{"compound": "rhombohedral In3 O8 Sc1 Sr2", "space_group": "No. 166", "system": "keeping the Sr2In3GaO8 lattice", "method": "HSE06", "calculated smallest direct gap [eV]": 3.719}
{"compound": "monoclinic Ag1 Ca2 Ce1 S4", "space_group": "No. 10", "method": "PBEsol", "formation energy [eV per atom]": -1.66}
{"compound": "trigonal Mg3 S1 Se2", "space_group": "No. 156", "method": "MVS", "mean electron effective mass [electron masses]": 0.26}
{"compound": "Cd5ZnSSe5", "space_group": "P3m1", "system": "-3% biaxial strain in the (0001) plane, other dimensions held", "method": "HSE06", "remark": "doubtful: two programs disagree under PBEsol", "energy relative to the unstrained cell [meV/atom]": 20.45}
{"compound": "monoclinic Mg2 Si1 Sn1 Sr2", "space_group": "No. 11", "system": "keeping the Sr2Mg2SiGe lattice", "method": "HISS", "calculated band gap [eV]": 0.00}
{"compound": "cubic C6 Co1 Cs2 N6 Na1", "space_group": "No. 225", "system": "(001) plane strained biaxially by +3.6%", "method": "MACE-MPA-0 (machine-learned potential)", "energy relative to the unstrained cell [meV/atom]": 7.705, "mean in-plane stress, positive in tension [GPa]": 1.531}
{"compound": "orthorhombic Ag1 Pt1 Zn7", "space_group": "No. 42", "method": "HSEsol", "density of states within about 0.2 eV of the Fermi level [states/eV per atom]": 0.209}
{"compound": "trigonal Ge1 Pb2", "space_group": "No. 164", "method": "LAK", "density of states within about 0.4 eV of the Fermi level [states/eV per atom]": 0.508}
{"compound": "C8H10N2O3", "space_group": "Cc", "method": "DD-r2SCANH", "calculated band gap [eV]": 5.20}
{"compound": "tetragonal Ba2 In1 Mg4 Sn3", "space_group": "No. 115", "method": "PET-OMat-S (machine-learned potential)", "lowest optical phonon at the zone centre (negative if imaginary) [cm⁻¹]": 11.43}
{"compound": "tetragonal Ag8 Ga1", "space_group": "No. 139", "method": "GFN1-xTB (tight binding)", "bulk modulus [GPa]": 98}
{"compound": "tetragonal Fe1 Ga3 Ir4 La2", "space_group": "No. 115", "method": "PBEsol", "remark": "not the ground state; without LO-TO splitting", "highest zone-center phonon frequency [cm⁻¹]": 250}